According to DD-RSH-CAM, zirconium trisulfide (P21/m, No. 11) (shear strain of +6.75% between the [001] and [010] directions) has a theoretical Eg (direct) of 2.189 eV. In the lab, unstrained ZrS3 (ZrSe3 type, P21/m) shows a smallest direct gap of 2.57 eV (single crystal, E perpendicular to b, optical absorption).
According to PET-OMat-S (machine-learned potential), Y2Ni2Ga3 (C2/m) (remark: without LO-TO splitting) has a highest Γ-point phonon frequency of 220 1/cm.
According to PBEsol, MgAg2GeSe4 (Fmm2, No. 42) has a median ħω of optical transitions of 3.443 eV and an energy per atom referenced to the I-4 atomic arrangement of 13.70 meV/atom.
According to PBEsol, BaZn2Bi2 (P-3m1, No. 164) has a unit cell dimension a of 4.671 Å, a lattice parameter c of 7.973 Å, a theoretical density of 7.562 g cm⁻³ and a mean nearest-neighbor separation of 2.927 Å.